Computed values

r2SCAN meta-GGA gives Fe incorporated on the Zr sublattice (Fe_Zr) in cubic zirconium nitride (1 in 16) a N(E) within ~0.4 eV of E_F of 0.334 states/eV per atom, a spin polarisation in the vicinity of the Fermi level of -4.27 %, a total spin moment m_s of the cell of 3.644 μB and a largest local magnetic moment (spin contribution) of 3.369 μB.

r²SCAN+SOC predicts that a neutral Cu vacancy (V_Cu) in Cu4SrAs2 in P42/mnm (28-atom cell) has a N(E) within ~0.4 eV of E_F of 0.236 states/eV per atom.

r2SCAN meta-GGA predicts that vanadium incorporated on the Os sublattice in OsNbLi2O6 in R-3 (1 in 4) (remark: not the ground state) has a N(E) within ~0.4 eV of E_F of 0.144 states/eV per atom, a spin polarisation in the vicinity of the Fermi level of 51.61 %, a total spin moment m_s of the cell of 8.775 μB and a largest local magnetic moment (spin contribution) of 1.280 μB.

HSE06 hybrid DFT gives Ir2HfSc in Cmmm a N(E) within ~0.4 eV of E_F of 0.313 states/eV per atom.

r²SCAN-L gives a neutral Mo interstitial in WMo2VSe8 in Pmm2 (24-atom cell) (remark: doubtful: the cells may differ in a second way, such as a distortion that only some of them made, so their differences needn't come from the stated change) a N(E) within ~0.4 eV of E_F of 0.246 states/eV per atom.

OFR2 predicts that a neutral Cu vacancy (V_Cu) in CuScMg2 in P4mm (32-atom cell) has a N(E) within ~0.4 eV of E_F of 0.662 states/eV per atom.

r2SCAN meta-GGA predicts that a neutral Sr vacancy (V_Sr) (site 3 of 3) in Zn2Sr3Ba in C2/m (36-atom cell) has a N(E) within ~0.4 eV of E_F of 1.103 states/eV per atom.

DFT (PBEsol) predicts that AlZnYLa in F-43m has a N(E) within ~0.4 eV of E_F of 0.789 states/eV per atom.

HSE06 hybrid DFT gives W3TaS2Se6 in Pmm2 a N(E) within ~0.4 eV of E_F of 0.247 states/eV per atom.

rMS-RPBEl gives TaHf5C2 in P3m1 a N(E) within ~0.4 eV of E_F of 0.752 states/eV per atom.

r²SCAN-L predicts that KBaMo6Te6 in P-6 (remark: doubtful) has a N(E) within ~0.4 eV of E_F of 0.301 states/eV per atom.

r2SCAN meta-GGA gives a neutral Mg vacancy (V_Mg) in Pt2WMg in P4/mmm (32-atom cell) a N(E) within ~0.4 eV of E_F of 0.454 states/eV per atom.

HSE06 hybrid DFT gives Sr incorporated on the K sublattice (Sr_K) in scheelite-type potassium perruthenate (1 in 4) a N(E) within ~0.4 eV of E_F of 0.158 states/eV per atom, a spin polarisation in the vicinity of the Fermi level of 98.67 %, a total spin moment m_s of the cell of 5 μB and a largest local magnetic moment (spin contribution) of 0.621 μB.

HSE06 hybrid DFT predicts that HfRh4Ga3 in P4/mmm has a N(E) within ~0.4 eV of E_F of 0.267 states/eV per atom.

r2SCAN meta-GGA gives neutral H in an interstitial position (H_i) in CuTe2Se2 in P-1 (30-atom cell) a N(E) within ~0.4 eV of E_F of 0.387 states/eV per atom.

r2SCAN meta-GGA predicts that Ti2SiN in P63/mmc has a N(E) within ~0.4 eV of E_F of 0.402 states/eV per atom.